Relaxed structures from a DFT study of a Si vacancy near the interface of pseudomorphic Ge on Si(001)

They can include metastable forms and reference structures, such as a clean host or a free molecule. Learned potentials proposed many of the starting structures, and made any amorphous part.

A periodic cell (Ge120Si119), relaxed in r2SCAN:
239
Lattice="12.174 0 0 0 12.174 0 0 0 33.8162" pbc="T T T"
Ge 7.911 0.616 0.709
Ge 11.563 1.834 0.71
Ge 3.04 3.051 0.71
Ge 6.693 4.269 0.709
Ge 10.346 5.487 0.71
Ge 1.823 6.705 0.71
Ge 5.475 7.922 0.709
Ge 9.129 9.139 0.709
Ge 0.606 10.356 0.71
Ge 4.257 11.573 0.709
Ge 12.171 0.008 2.174
Ge 3.649 1.225 2.173
Ge 7.302 2.443 2.172
Ge 10.954 3.66 2.172
Ge 2.431 4.878 2.172
Ge 6.084 6.096 2.172
Ge 9.737 7.314 2.173
Ge 1.215 8.531 2.174
Ge 4.866 9.748 2.173
Ge 8.52 10.964 2.173
Ge 1.823 0.617 3.631
Ge 5.476 1.834 3.628
Ge 9.129 3.051 3.629
Ge 0.606 4.269 3.63
Ge 4.257 5.488 3.629
Ge 7.91 6.705 3.628
Ge 11.563 7.921 3.631
Ge 3.041 9.14 3.631
Ge 6.693 10.356 3.629
Ge 10.345 11.572 3.631
Ge 6.085 0.009 5.089
Ge 9.736 1.225 5.09
Ge 1.215 2.444 5.09
Ge 4.866 3.66 5.086
Ge 8.52 4.879 5.086
Ge 12.171 6.095 5.09
Ge 3.65 7.313 5.09
Ge 7.301 8.53 5.089
Ge 10.955 9.746 5.092
Ge 2.431 10.966 5.092
Ge 7.909 0.617 6.549
Ge 11.561 1.833 6.548
Ge 3.042 3.052 6.547
Ge 6.693 4.269 6.541
Ge 10.344 5.487 6.547
Ge 1.825 6.705 6.548
Ge 5.477 7.922 6.549
Ge 9.127 9.136 6.548
Ge 4.259 11.576 6.548
Ge 0.606 10.356 6.552
Ge 12.172 0.011 8.011
Ge 3.654 1.228 8.011
Ge 7.3 2.448 8.005
Ge 10.95 3.66 8.005
Ge 2.436 4.878 8.005
Ge 6.086 6.091 8.005
Ge 9.733 7.311 8.011
Ge 1.214 8.528 8.011
Ge 4.865 9.748 8.007
Ge 8.521 10.964 8.007
Ge 1.827 0.616 9.469
Ge 5.478 1.841 9.471
Ge 9.119 3.062 9.467
Ge 0.606 4.27 9.457
Ge 4.267 5.477 9.466
Ge 7.908 6.698 9.471
Ge 11.559 7.923 9.469
Ge 3.043 9.135 9.47
Ge 6.693 10.356 9.465
Ge 10.344 11.577 9.469
Ge 6.099 0.012 10.925
Ge 9.73 1.238 10.921
Ge 1.22 2.452 10.92
Ge 4.87 3.658 10.944
Ge 8.517 4.881 10.944
Ge 12.167 6.088 10.92
Ge 3.657 7.301 10.921
Ge 7.288 8.527 10.925
Ge 10.956 9.752 10.928
Ge 2.43 10.961 10.928
Ge 7.918 0.622 12.399
Ge 11.556 1.866 12.366
Ge 3.037 3.045 12.397
Ge 6.693 4.27 12.414
Ge 10.35 5.495 12.397
Ge 1.831 6.674 12.367
Ge 5.469 7.917 12.399
Ge 9.118 9.141 12.38
Ge 0.606 10.357 12.396
Ge 4.269 11.572 12.38
Ge 12.153 0.044 13.816
Ge 3.642 1.206 13.848
Ge 9.745 7.334 13.849
Ge 1.234 8.496 13.816
Ge 7.301 2.434 13.874
Ge 10.955 3.67 13.864
Ge 2.432 4.869 13.864
Ge 6.086 6.105 13.875
Ge 4.863 9.755 13.852
Ge 8.524 10.957 13.852
Ge 1.806 0.575 15.305
Ge 5.451 1.826 15.322
Ge 9.14 3.028 15.33
Ge 0.606 4.27 15.335
Ge 4.246 5.511 15.331
Ge 7.936 6.713 15.322
Ge 11.582 7.965 15.306
Ge 3.008 9.186 15.308
Ge 6.694 10.356 15.32
Ge 10.38 11.528 15.308
Ge 9.722 1.164 16.777
Ge 1.185 2.4 16.777
Ge 4.846 3.667 16.779
Ge 8.54 4.872 16.779
Ge 0.028 6.139 16.778
Ge 3.665 7.376 16.777
Ge 7.433 8.575 16.783
Ge 11.373 9.876 16.812
Ge 2.012 10.838 16.811
Ge 5.953 12.137 16.783
Si 9.363 9.187 18.146
Si 4.024 11.525 18.146
Si 7.851 0.57 18.167
Si 11.604 1.609 18.205
Si 2.992 3.104 18.175
Si 6.693 4.269 18.171
Si 10.395 5.434 18.175
Si 1.783 6.93 18.206
Si 5.536 7.968 18.167
Si 3.594 1.236 19.517
Si 7.292 2.424 19.514
Si 10.992 3.546 19.506
Si 2.394 4.992 19.506
Si 6.094 6.114 19.514
Si 9.793 7.302 19.517
Si 1.107 8.867 19.542
Si 4.83 9.771 19.519
Si 8.555 10.941 19.519
Si 0.104 11.844 19.541
Si 1.802 0.588 20.9
Si 5.455 1.823 20.863
Si 9.136 3.027 20.867
Si 0.606 4.269 20.87
Si 4.25 5.511 20.867
Si 7.932 6.715 20.863
Si 11.585 7.949 20.901
Si 3.014 9.162 20.898
Si 6.693 10.356 20.858
Si 10.373 11.549 20.897
Si 6.093 0.008 22.231
Si 9.752 1.218 22.242
Si 1.211 2.442 22.238
Si 4.856 3.664 22.217
Si 8.531 4.874 22.217
Si 0.001 6.095 22.239
Si 3.635 7.32 22.242
Si 7.294 8.53 22.231
Si 10.926 9.734 22.284
Si 2.461 10.977 22.284
Si 7.917 0.615 23.595
Si 11.565 1.841 23.606
Si 3.043 3.049 23.594
Si 6.693 4.269 23.574
Si 10.343 5.489 23.594
Si 1.822 6.697 23.606
Si 5.47 7.923 23.595
Si 9.101 9.133 23.624
Si 0.606 10.356 23.61
Si 4.285 11.579 23.624
Si 7.303 2.448 24.949
Si 6.084 6.09 24.949
Si -0.001 0.011 24.966
Si 3.66 1.234 24.968
Si 10.953 3.666 24.962
Si 2.434 4.872 24.962
Si 9.726 7.305 24.968
Si 1.213 8.527 24.966
Si 4.877 9.744 24.972
Si 8.509 10.969 24.972
Si 1.828 0.62 26.322
Si 5.484 1.843 26.324
Si 9.125 3.055 26.318
Si 0.606 4.269 26.322
Si 4.262 5.484 26.318
Si 7.903 6.696 26.324
Si 11.558 7.919 26.322
Si 3.042 9.137 26.323
Si 6.693 10.357 26.337
Si 10.344 11.576 26.323
Si 6.083 0.013 27.688
Si 9.734 1.228 27.681
Si 1.215 2.444 27.683
Si 4.87 3.664 27.686
Si 8.516 4.875 27.686
Si 12.171 6.095 27.683
Si 3.653 7.31 27.681
Si 7.304 8.526 27.688
Si 10.953 9.747 27.682
Si 2.434 10.965 27.682
Si 7.91 0.619 29.046
Si 11.561 1.835 29.042
Si 3.042 3.053 29.043
Si 6.693 4.27 29.05
Si 10.345 5.486 29.043
Si 1.825 6.704 29.042
Si 5.476 7.92 29.045
Si 9.129 9.137 29.045
Si 0.606 10.356 29.041
Si 4.257 11.576 29.045
Si 12.17 0.008 30.402
Si 3.648 1.227 30.406
Si 7.301 2.443 30.408
Si 10.954 3.66 30.405
Si 2.433 4.879 30.404
Si 6.085 6.096 30.408
Si 9.738 7.312 30.406
Si 1.216 8.531 30.402
Si 4.867 9.748 30.404
Si 8.519 10.964 30.404
Si 1.822 0.618 31.765
Si 5.475 1.834 31.767
Si 9.128 3.052 31.767
Si 0.606 4.269 31.766
Si 4.258 5.487 31.767
Si 7.912 6.705 31.767
Si 11.565 7.921 31.765
Si 3.041 9.14 31.765
Si 6.693 10.356 31.766
Si 10.345 11.573 31.765
Si 6.084 0.008 33.123
Si 9.737 1.225 33.122
Si 1.214 2.443 33.122
Si 4.866 3.661 33.123
Si 8.52 4.878 33.123
Si 12.172 6.096 33.122
Si 3.649 7.314 33.122
Si 7.302 8.531 33.123
Si 10.955 9.747 33.121
Si 2.431 10.965 33.121

A periodic cell (Ge120Si119), relaxed in r2SCAN:
239
Lattice="12.174 0 0 0 12.174 0 0 0 33.8162" pbc="T T T"
Ge 7.912 0.61 0.709
Ge 11.565 1.826 0.706
Ge 3.04 3.044 0.706
Ge 6.693 4.26 0.709
Ge 10.346 5.477 0.709
Ge 1.823 6.695 0.709
Ge 5.476 7.913 0.71
Ge 9.129 9.131 0.71
Ge 0.607 10.349 0.709
Ge 4.259 11.567 0.709
Ge 12.172 0.001 2.176
Ge 3.649 1.22 2.177
Ge 7.303 2.435 2.177
Ge 10.956 3.651 2.177
Ge 2.433 4.869 2.176
Ge 6.085 6.087 2.177
Ge 9.737 7.304 2.177
Ge 1.215 8.522 2.177
Ge 4.868 9.741 2.177
Ge 8.52 10.958 2.177
Ge 1.823 0.611 3.639
Ge 5.476 1.827 3.638
Ge 9.129 3.043 3.638
Ge 0.608 4.26 3.639
Ge 4.259 5.478 3.638
Ge 7.912 6.695 3.639
Ge 11.563 7.913 3.638
Ge 3.042 9.131 3.638
Ge 6.694 10.349 3.639
Ge 10.346 11.567 3.638
Ge 6.086 0.003 5.104
Ge 9.738 1.218 5.104
Ge 1.216 2.435 5.108
Ge 4.868 3.653 5.104
Ge 8.52 4.868 5.104
Ge 12.171 6.086 5.102
Ge 3.65 7.304 5.102
Ge 7.303 8.523 5.102
Ge 10.956 9.741 5.101
Ge 2.434 10.959 5.102
Ge 7.913 0.611 6.568
Ge 11.561 1.83 6.57
Ge 3.045 3.041 6.57
Ge 6.693 4.26 6.568
Ge 10.345 5.478 6.567
Ge 1.823 6.695 6.564
Ge 5.476 7.912 6.564
Ge 9.129 9.133 6.564
Ge 0.609 10.351 6.565
Ge 4.261 11.567 6.567
Ge 0.002 0.004 8.031
Ge 3.659 1.216 8.04
Ge 7.303 2.436 8.038
Ge 10.947 3.655 8.04
Ge 2.429 4.868 8.031
Ge 6.083 6.087 8.032
Ge 9.736 7.306 8.028
Ge 1.216 8.523 8.027
Ge 4.87 9.739 8.028
Ge 8.523 10.958 8.032
Ge 1.829 0.611 9.497
Ge 5.488 1.817 9.51
Ge 9.118 3.054 9.51
Ge 0.603 4.261 9.497
Ge 4.255 5.476 9.493
Ge 7.91 6.7 9.493
Ge 11.563 7.915 9.489
Ge 3.043 9.13 9.489
Ge 6.696 10.344 9.493
Ge 10.351 11.569 9.494
Ge 9.741 1.22 10.962
Ge 1.216 2.436 10.967
Ge 4.865 3.652 10.961
Ge 8.502 4.888 10.978
Ge 12.17 6.091 10.957
Ge 3.646 7.305 10.956
Ge 7.303 8.523 10.964
Ge 10.96 9.74 10.956
Ge 2.436 10.955 10.957
Ge 6.104 12.157 10.977
Ge 7.941 0.586 12.441
Ge 11.565 1.826 12.431
Ge 3.041 3.046 12.43
Ge 6.665 4.286 12.44
Ge 10.345 5.489 12.425
Ge 1.819 6.705 12.421
Ge 5.469 7.914 12.421
Ge 9.137 9.131 12.421
Ge 0.613 10.34 12.421
Ge 4.261 11.555 12.425
Ge 3.651 1.21 13.884
Ge 7.303 2.436 13.854
Ge 10.954 3.662 13.885
Ge 2.43 4.884 13.891
Ge 6.024 6.11 13.929
Ge 9.743 7.315 13.898
Ge 1.216 8.523 13.902
Ge 4.863 9.73 13.898
Ge 8.582 10.935 13.929
Ge 0.001 12.161 13.891
Ge 1.822 0.603 15.341
Ge 5.48 1.854 15.314
Ge 9.126 3.018 15.314
Ge 0.61 4.269 15.343
Ge 7.899 6.694 15.329
Ge 6.708 10.351 15.329
Ge 4.169 5.55 15.428
Ge 11.573 7.914 15.38
Ge 3.034 9.131 15.38
Ge 10.437 11.495 15.428
Ge 6.122 0.035 16.763
Ge 9.763 1.2 16.788
Ge 1.216 2.436 16.785
Ge 4.843 3.671 16.788
Ge 8.484 4.836 16.763
Ge 12.167 6.078 16.842
Ge 7.303 8.522 16.793
Ge 2.438 10.969 16.84
Ge 3.464 7.359 16.985
Ge 11.141 9.685 16.984
Si 7.935 0.607 18.184
Si 11.586 1.795 18.181
Si 3.019 3.076 18.181
Si 6.67 4.264 18.184
Si 10.303 5.422 18.156
Si 5.445 7.944 18.199
Si 9.162 9.1 18.2
Si 4.302 11.623 18.155
Si 1.53 6.851 18.51
Si 0.903 10.195 18.506
Si 3.65 1.252 19.532
Si 7.303 2.435 19.527
Si 10.956 3.619 19.533
Si 2.377 4.901 19.542
Si 6.07 6.102 19.528
Si 9.752 7.248 19.521
Si 4.854 9.796 19.52
Si 8.536 10.943 19.527
Si 0.054 12.144 19.54
Si 11.784 7.763 20.605
Si 2.823 9.278 20.604
Si 1.833 0.65 20.91
Si 5.474 1.851 20.889
Si 9.131 3.019 20.889
Si 0.599 4.22 20.911
Si 4.222 5.514 20.872
Si 7.912 6.68 20.884
Si 6.693 10.363 20.883
Si 10.384 11.53 20.871
Si 3.525 7.421 22.07
Si 11.082 9.623 22.069
Si 6.092 0.016 22.239
Si 9.753 1.184 22.235
Si 4.853 3.685 22.236
Si 8.513 4.853 22.24
Si 12.163 6.076 22.202
Si 7.303 8.522 22.218
Si 2.441 10.967 22.2
Si 1.216 2.434 22.277
Si 1.816 6.715 23.544
Si 5.403 7.947 23.498
Si 9.203 9.097 23.498
Si 0.615 10.329 23.544
Si 7.923 0.605 23.594
Si 11.559 1.812 23.608
Si 3.046 3.058 23.608
Si 6.682 4.265 23.595
Si 10.341 5.476 23.579
Si 4.264 11.566 23.578
Si 3.65 1.215 24.946
Si 10.955 3.654 24.947
Si 2.434 4.899 24.934
Si 6.043 6.12 24.899
Si 9.74 7.306 24.93
Si 1.216 8.522 24.931
Si 4.865 9.738 24.93
Si 8.562 10.924 24.899
Si 12.171 12.145 24.934
Si 7.303 2.435 24.951
Si 1.822 0.598 26.298
Si 5.479 1.819 26.308
Si 9.126 3.05 26.308
Si 0.61 4.272 26.298
Si 4.256 5.49 26.301
Si 7.887 6.714 26.27
Si 11.565 7.915 26.298
Si 3.041 9.129 26.298
Si 6.718 10.33 26.27
Si 10.349 11.554 26.301
Si 8.504 4.885 27.649
Si 6.101 12.159 27.649
Si 9.738 1.214 27.66
Si 1.216 2.435 27.654
Si 4.866 3.655 27.66
Si 12.169 6.091 27.666
Si 3.649 7.309 27.669
Si 7.302 8.522 27.661
Si 10.956 9.735 27.67
Si 2.437 10.953 27.667
Si 7.914 0.605 29.025
Si 11.565 1.827 29.022
Si 3.041 3.043 29.023
Si 6.691 4.265 29.024
Si 10.335 5.485 29.02
Si 1.822 6.697 29.03
Si 5.477 7.916 29.029
Si 9.128 9.128 29.029
Si 0.609 10.347 29.03
Si 4.27 11.559 29.02
Si 0 0.002 30.39
Si 3.657 1.215 30.383
Si 7.302 2.435 30.386
Si 10.948 3.655 30.383
Si 2.431 4.868 30.39
Si 6.083 6.088 30.393
Si 9.735 7.305 30.395
Si 1.215 8.522 30.397
Si 4.87 9.74 30.395
Si 8.521 10.956 30.393
Si 1.829 0.609 31.752
Si 5.478 1.827 31.754
Si 9.127 3.043 31.754
Si 0.602 4.261 31.752
Si 4.257 5.478 31.757
Si 7.909 6.695 31.759
Si 11.562 7.913 31.759
Si 3.043 9.131 31.759
Si 6.696 10.349 31.76
Si 10.348 11.566 31.757
Si 6.086 0.002 33.117
Si 9.737 1.218 33.115
Si 1.215 2.435 33.111
Si 4.868 3.652 33.116
Si 8.519 4.868 33.117
Si 12.171 6.086 33.117
Si 3.65 7.304 33.118
Si 7.302 8.522 33.119
Si 10.955 9.74 33.118
Si 2.434 10.958 33.117

A periodic cell (Ge120Si119, charge -2), relaxed in r2SCAN:
239
Lattice="12.174 0 0 0 12.174 0 0 0 33.8162" pbc="T T T"
Ge 7.922 0.615 0.709
Ge 11.576 1.832 0.708
Ge 3.053 3.051 0.707
Ge 6.704 4.268 0.709
Ge 10.356 5.485 0.71
Ge 1.837 6.704 0.708
Ge 5.489 7.923 0.707
Ge 9.14 9.138 0.71
Ge 0.62 10.355 0.707
Ge 4.271 11.574 0.707
Ge 0.001 0.003 2.177
Ge 3.652 1.222 2.177
Ge 7.304 2.439 2.177
Ge 10.957 3.655 2.177
Ge 2.435 4.874 2.176
Ge 6.087 6.092 2.176
Ge 9.739 7.308 2.179
Ge 1.218 8.526 2.177
Ge 4.871 9.745 2.176
Ge 8.522 10.96 2.179
Ge 1.824 0.613 3.639
Ge 5.476 1.829 3.639
Ge 9.128 3.045 3.64
Ge 0.605 4.265 3.639
Ge 4.258 5.481 3.638
Ge 7.91 6.697 3.64
Ge 11.563 7.916 3.64
Ge 3.042 9.134 3.638
Ge 6.693 10.349 3.641
Ge 10.346 11.568 3.64
Ge 6.077 0 5.104
Ge 9.728 1.216 5.106
Ge 1.204 2.436 5.105
Ge 4.858 3.652 5.104
Ge 8.509 4.868 5.106
Ge 12.161 6.087 5.106
Ge 3.64 7.304 5.103
Ge 7.291 8.518 5.106
Ge 10.944 9.738 5.106
Ge 2.424 10.957 5.103
Ge 7.899 0.606 6.57
Ge 11.549 1.828 6.571
Ge 3.028 3.043 6.567
Ge 6.68 4.258 6.571
Ge 10.332 5.478 6.571
Ge 1.812 6.695 6.567
Ge 5.462 7.906 6.57
Ge 9.114 9.127 6.57
Ge 0.595 10.347 6.566
Ge 4.248 11.563 6.567
Ge 3.629 1.213 8.031
Ge 7.281 2.428 8.037
Ge 10.929 3.65 8.04
Ge 2.412 4.867 8.033
Ge 6.059 6.077 8.04
Ge 9.711 7.299 8.039
Ge 1.193 8.518 8.032
Ge 4.847 9.733 8.031
Ge 8.496 10.949 8.036
Ge 12.153 12.171 8.031
Ge 1.802 0.603 9.496
Ge 5.451 1.817 9.498
Ge 9.099 3.043 9.506
Ge 0.584 4.259 9.498
Ge 4.23 5.465 9.508
Ge 7.88 6.69 9.504
Ge 11.539 7.909 9.497
Ge 3.019 9.125 9.494
Ge 6.666 10.338 9.501
Ge 10.325 11.558 9.492
Ge 9.709 1.206 10.956
Ge 1.189 2.429 10.96
Ge 4.83 3.629 10.973
Ge 8.472 4.865 10.977
Ge 12.139 6.081 10.964
Ge 3.616 7.298 10.963
Ge 7.263 8.513 10.974
Ge 10.924 9.732 10.962
Ge 2.4 10.946 10.96
Ge 6.043 12.159 10.965
Ge 7.875 0.597 12.411
Ge 11.536 1.816 12.415
Ge 3.007 3.009 12.445
Ge 6.636 4.263 12.447
Ge 10.306 5.476 12.427
Ge 1.79 6.691 12.427
Ge 5.429 7.907 12.441
Ge 9.096 9.121 12.425
Ge 0.577 10.332 12.427
Ge 4.215 11.547 12.437
Ge 3.584 1.169 13.928
Ge 7.261 2.416 13.877
Ge 10.92 3.639 13.874
Ge 2.407 4.858 13.88
Ge 6.005 6.088 13.925
Ge 9.703 7.301 13.898
Ge 1.172 8.507 13.902
Ge 4.8 9.723 13.917
Ge 8.476 10.95 13.88
Ge 12.142 12.165 13.882
Ge 5.436 1.806 15.342
Ge 9.089 3.034 15.328
Ge 0.58 4.247 15.32
Ge 7.859 6.697 15.346
Ge 6.647 10.34 15.338
Ge 10.312 11.558 15.326
Ge 1.764 0.52 15.415
Ge 4.162 5.51 15.411
Ge 11.525 7.9 15.371
Ge 2.974 9.105 15.403
Ge 9.703 1.21 16.792
Ge 1.189 2.423 16.788
Ge 4.839 3.646 16.793
Ge 8.495 4.864 16.79
Ge 0.002 6.056 16.809
Ge 7.226 8.517 16.814
Ge 10.915 9.756 16.812
Ge 6.018 12.148 16.816
Ge 3.467 7.301 16.95
Ge 2.277 10.838 16.952
Si 7.874 0.59 18.195
Si 11.539 1.833 18.19
Si 3.024 3.03 18.19
Si 6.673 4.266 18.187
Si 10.321 5.502 18.175
Si 5.394 7.91 18.222
Si 9.087 9.103 18.18
Si 4.185 11.51 18.227
Si 1.587 6.789 18.441
Si 0.45 10.128 18.445
Si 3.626 1.203 19.546
Si 7.301 2.44 19.535
Si 10.973 3.683 19.529
Si 2.444 4.876 19.52
Si 6.152 6.118 19.546
Si 10.018 7.409 19.52
Si 8.48 10.933 19.543
Si 12.13 12.164 19.523
Si 4.693 9.676 19.613
Si 0.265 8.211 20.239
Si 8.078 6.763 20.821
Si 1.8 0.583 20.898
Si 5.473 1.828 20.889
Si 9.146 3.065 20.88
Si 0.644 4.274 20.904
Si 4.291 5.507 20.884
Si 2.742 9.027 20.904
Si 6.622 10.322 20.884
Si 10.329 11.568 20.908
Si 0.137 6.288 22.02
Si 11.164 9.666 22.024
Si 6.101 0.003 22.243
Si 9.749 1.239 22.24
Si 1.235 2.432 22.241
Si 4.898 3.676 22.236
Si 8.586 4.927 22.21
Si 7.378 8.532 22.217
Si 3.687 7.338 22.25
Si 2.458 10.937 22.254
Si 10.483 5.583 23.459
Si 9.289 9.142 23.463
Si 7.936 0.621 23.593
Si 11.585 1.844 23.599
Si 3.07 3.055 23.595
Si 6.75 4.292 23.571
Si 1.863 6.691 23.579
Si 5.543 7.923 23.576
Si 0.613 10.379 23.583
Si 4.28 11.577 23.598
Si 7.339 2.461 24.941
Si 11.008 3.731 24.883
Si 6.128 6.102 24.947
Si 9.801 7.333 24.889
Si 1.25 8.537 24.924
Si 4.916 9.745 24.939
Si 8.604 10.939 24.885
Si 0.023 0.017 24.959
Si 3.684 1.232 24.956
Si 2.463 4.883 24.954
Si 1.853 0.625 26.312
Si 5.513 1.85 26.308
Si 9.184 3.091 26.268
Si 0.636 4.276 26.304
Si 4.297 5.49 26.305
Si 7.974 6.717 26.274
Si 11.602 7.93 26.291
Si 3.075 9.14 26.293
Si 6.763 10.353 26.269
Si 10.374 11.581 26.306
Si 6.135 0.006 27.644
Si 9.769 1.251 27.645
Si 7.347 8.533 27.649
Si 1.24 2.45 27.671
Si 4.9 3.669 27.674
Si 8.559 4.893 27.653
Si 0.026 6.105 27.663
Si 3.681 7.318 27.663
Si 10.986 9.75 27.662
Si 2.468 10.965 27.662
Si 7.946 0.634 29.016
Si 11.588 1.838 29.028
Si 3.068 3.059 29.031
Si 6.731 4.281 29.023
Si 10.377 5.493 29.029
Si 1.853 6.709 29.027
Si 5.513 7.927 29.016
Si 9.16 9.143 29.026
Si 0.637 10.358 29.026
Si 4.3 11.576 29.013
Si 0.02 0.009 30.39
Si 3.678 1.225 30.384
Si 7.327 2.45 30.389
Si 10.976 3.663 30.393
Si 2.454 4.882 30.395
Si 6.111 6.102 30.388
Si 9.76 7.316 30.393
Si 1.239 8.532 30.392
Si 4.897 9.75 30.384
Si 8.546 10.974 30.383
Si 1.848 0.617 31.751
Si 5.497 1.839 31.753
Si 9.149 3.053 31.758
Si 0.627 4.27 31.759
Si 4.282 5.491 31.755
Si 7.932 6.707 31.758
Si 11.585 7.922 31.758
Si 3.067 9.141 31.752
Si 6.718 10.362 31.751
Si 10.367 11.574 31.756
Si 6.1 0.01 33.114
Si 9.752 1.224 33.117
Si 1.231 2.44 33.115
Si 4.881 3.661 33.115
Si 8.533 4.878 33.118
Si 0.011 6.094 33.118
Si 3.666 7.314 33.115
Si 7.318 8.534 33.115
Si 10.968 9.746 33.117
Si 2.449 10.964 33.114
